First-principles data

Crystal & Symmetry & Method & Remark & Result \\
\hline
ZrTi7N8 & Fm-3m & r2SCAN & - & elastic constant (C11) 596 GPa; elastic constant (C12) 136 GPa; elastic constant (C44) 165 GPa \\
orthorhombic Ca₃Cu₇Ge₄ & No. 44 & r2SCAN & - & unscreened plasma energy of free electrons 3.50 eV; least unscreened plasma energy over polarisations 2.34 eV; lowest plasmon 13.96 eV; plasmonic quality −ε1/ε2 at 633 nm 0.19; sunlight absorbed by an opaque piece 43 %; daylight through a 10 nm film 25 % \\
monoclinic MnPd₆Sb₂ & No. 12 & r2SCAN & metallic, and in good metals electrons carry most of the heat & bulk over shear modulus 4.09; longitudinal sound speed 4.17 km/s; transverse sound speed 1.79 km/s; mean sound speed 2.02 km/s; Debye temperature 237 K; minimum lattice thermal conductivity 0.67 W/(m K) \\
tetragonal CuCoBr₄ & No. 82 & r2SCAN+U+rVV10 & - & net moment 0.33 μB per atom \\